DFT results

monoclinic Co8 Ir1 Ta2 Ti1 (Cm, No. 8) | DFT (r2SCAN) | electronic DOS in a window of about ±0.4 eV centered on the Fermi energy 1.015 states/eV per atom
tetragonal Ge6 Si5 Ta1 (P-4m2, No. 115), at 4 GPa | vdW-DF | electronic DOS in a window of about ±0.4 eV centered on the Fermi energy 0.303 states/eV per atom
orthorhombic Al1 B5 P6 (Amm2, No. 38) | DFT (LDA) | electronic DOS in a window of about ±0.4 eV centered on the Fermi energy 0.067 states/eV per atom
Ruddlesden–Popper Sr3Co2O5Cl2, +0.75% uniaxial strain along [110] | PBE+D3(BJ) | electronic DOS in a window of about ±0.4 eV centered on the Fermi energy 0.578 states/eV per atom | near-E_F spin polarization -67.47 % | E_strain 0.468 meV/atom | uniaxial stress σ (positive in tension) 1.210 GPa
orthorhombic Cu2 Fe1 Se4 Sn1 (Fmm2, No. 42) | DFT (PBE) | electronic DOS in a window of about ±0.4 eV centered on the Fermi energy 0.416 states/eV per atom | largest atomic spin magnetic moment 3.119 μB
rhombohedral C5 Ge3 Si5 Sn3 (R3m, No. 160) | DFT (PBE) | electronic DOS in a window of about ±0.4 eV centered on the Fermi energy 0.118 states/eV per atom
LaFeS3 (R3m) | DFT (PBE) (remark: doubtful) | electronic DOS in a window of about ±0.4 eV centered on the Fermi energy 0.582 states/eV per atom
orthorhombic FeSe (Cmme), -1.5% biaxial strain in the (001) plane | rVV10 | electronic DOS in a window of about ±0.4 eV centered on the Fermi energy 0.666 states/eV per atom | largest atomic spin magnetic moment 1.706 μB | E_strain 1.926 meV/atom | mean in-plane stress σ_∥ (positive = tensile) -1.069 GPa